- V$_2$Ni$_9$Ga (P4/mmm, tetragonal): r2SCAN quadrupole coupling size (Ga) 2.05 MHz, highest NQR line (Ga) 1.03 MHz
- CsHf$_2$Br$_9$ (P2/c, monoclinic): r2SCAN+rVV10 quadrupole coupling size (Hf) 356 MHz, highest NQR line (Hf) 74.4 MHz
- SrIn$_2$Sn$_6$ (Cmmm, orthorhombic): r2SCAN quadrupole coupling size (In) 36.7 MHz, highest NQR line (In) 6.07 MHz
- LaNiCuAs$_2$ (I$\bar{4}$m2, tetragonal): r2SCAN quadrupole coupling size (Ni) 5.50 MHz, highest NQR line (Ni) 2.75 MHz, field gradient Vzz (Cu) 1.00 ×10²¹ V/m², field gradient's asymmetry (Cu) 0.00, quadrupole coupling size (Cu) 5.31 MHz, highest NQR line (Cu) 2.65 MHz
- MnPd14In (P4/mmm): r2SCAN quadrupole coupling size (In) 12.1 MHz, highest NQR line (In) 2.01 MHz
- Rb$_2$NaLaBr$_6$ (P2$_1$/c, monoclinic): r2SCAN+rVV10 quadrupole coupling size (Na) 0.402 MHz, highest NQR line (Na) 0.225 MHz, field gradient Vzz (La) 1.42 ×10²¹ V/m², field gradient's asymmetry (La) 0.19, quadrupole coupling size (La) 7.10 MHz, highest NQR line (La) 1.52 MHz
- Sr$_2$Ag$_3$Zn$_4$Al (P$\bar{4}$m2, tetragonal): r2SCAN quadrupole coupling size (Al) 3.81 MHz, highest NQR line (Al) 1.14 MHz
- BaCaPdSi3 (Fmmm): r2SCAN quadrupole coupling size (Ca) 1.21 MHz, highest NQR line (Ca) 0.260 MHz, field gradient Vzz (Pd) 12.8 ×10²¹ V/m², field gradient's asymmetry (Pd) 0.29, quadrupole coupling size (Pd) 204 MHz, highest NQR line (Pd) 60.3 MHz
- NiPd$_8$Al$_2$ (Immm, orthorhombic): r2SCAN quadrupole coupling size (Al) 1.31 MHz, highest NQR line (Al) 0.352 MHz
- Y$_3$Mg$_3$CuZnAl (P$\bar{6}$, hexagonal): r2SCAN quadrupole coupling size (Zn) 1.35 MHz, highest NQR line (Zn) 0.404 MHz, field gradient Vzz (Al) 0.30 ×10²¹ V/m², field gradient's asymmetry (Al) 0.00, quadrupole coupling size (Al) 1.06 MHz, highest NQR line (Al) 0.319 MHz
- zinc(II) chloride (ZnCl$_2$) (P4$_2$/nmc, tetragonal): r2SCAN+rVV10 quadrupole coupling size (Cl) 24.4 MHz, highest NQR line (Cl) 13.4 MHz
- CaMgAg$_6$ (Pmm2, orthorhombic): r2SCAN quadrupole coupling size (Mg) 1.14 MHz, highest NQR line (Mg) 0.343 MHz
- Li2ScIO6 (R3): r2SCAN quadrupole coupling size (I) 16.4 MHz, highest NQR line (I) 4.92 MHz
- CsRbAu$_2$Se$_2$ (Amm2, orthorhombic): r2SCAN+rVV10 quadrupole coupling size (Rb) 16.3 MHz, highest NQR line (Rb) 8.57 MHz
- Y$_2$Fe$_2$Rh$_3$B$_4$ (Fmmm, orthorhombic): r2SCAN quadrupole coupling size (B) 0.716 MHz, highest NQR line (B) 0.388 MHz
- Cs4SrCl6 (R-3c): r2SCAN+rVV10 quadrupole coupling size (Cl) 2.31 MHz, highest NQR line (Cl) 1.30 MHz
- Ba3Pd4Bi2Sb2 (P-3m1): r2SCAN+rVV10 quadrupole coupling size (Sb) 204 MHz, highest NQR line (Sb) 61.1 MHz
- NaLiTiS3 (P21/m): r2SCAN quadrupole coupling size (Li) 0.051 MHz, highest NQR line (Li) 0.026 MHz, field gradient Vzz (Ti) -0.82 ×10²¹ V/m², field gradient's asymmetry (Ti) 0.24, quadrupole coupling size (Ti) 4.90 MHz, highest NQR line (Ti) 1.04 MHz
- ilmenite-type potassium metaantimonate: r2SCAN quadrupole coupling size (Sb) 27.2 MHz, highest NQR line (Sb) 8.15 MHz, field gradient Vzz (O) 8.99 ×10²¹ V/m², field gradient's asymmetry (O) 0.84, quadrupole coupling size (O) 5.57 MHz, highest NQR line (O) 1.51 MHz
- Zr$_4$CuGe (I422, tetragonal): r2SCAN quadrupole coupling size (Cu) 7.01 MHz, highest NQR line (Cu) 3.50 MHz, field gradient Vzz (Ge) 9.17 ×10²¹ V/m², field gradient's asymmetry (Ge) 0.00, quadrupole coupling size (Ge) 43.5 MHz, highest NQR line (Ge) 7.24 MHz
- Sc2MgCo2 (Immm): r2SCAN quadrupole coupling size (Mg) 12.3 MHz, highest NQR line (Mg) 3.55 MHz, field gradient Vzz (Co) -1.14 ×10²¹ V/m², field gradient's asymmetry (Co) 0.66, quadrupole coupling size (Co) 11.5 MHz, highest NQR line (Co) 2.36 MHz
- CrAu$_{14}$Al (Amm2, orthorhombic): r2SCAN quadrupole coupling size (Al) 6.36 MHz, highest NQR line (Al) 1.81 MHz
- C$_{12}$H$_8$N$_4$NiO$_2$ (P2$_1$/c, monoclinic): r2SCAN+rVV10 quadrupole coupling size (O) 6.99 MHz, highest NQR line (O) 1.91 MHz
- BiCdInBr$_6$ (P$\bar{3}$1c, trigonal): r2SCAN+rVV10 quadrupole coupling size (Br) 155 MHz, highest NQR line (Br) 80.8 MHz